Simulation summary

| Crystal | Case | Theory | Remark | F 1s core-level binding energy (CLBE, from the surface's pre-adsorption vacuum level, aligned to one measured peak) [eV] |
|---|---|---|---|---|
| amorphous Al2O3 with 7.2 F per nm² | F atom (bonded to 3 Al of the surface) of reacted HF (split into F (on Al) and H (on O)), coverage 0.90 per nm² | PBEsol ΔSCF on r²SCAN+rVV10 geometries | its lab check passed, but had no case like this; one small patch, and a learned potential made the glass; the surface is metastable, as it has a lower form; other products may be lower | 693.18 |
| hydroxyl-covered monoclinic HfO2(-111) with OH densities of 2.3 nm⁻² (terminal) and 2.3 nm⁻² (bridging) | F atom (bonded to C; F-C 1.31 Å) of intact adsorbed hexafluorobutadiene, at a coverage of 0.76/nm² | PBEsol ΔSCF on r²SCAN+rVV10 geometries | its lab check passed, but had no case like this; a bond of the surface opens | 693.26 |
| amorphous SiO2 with 4.1 Si-CH3 per nm² | F atom (bonded to Hf; F-Hf 1.94 Å; one of 2 alike) of intact adsorbed HfF4, coverage 0.69 per nm² | HSE06 ΔSCF on r²SCAN+rVV10 geometries | its lab check passed, but had no case like this; one small patch, and a learned potential made the glass | 689.25 |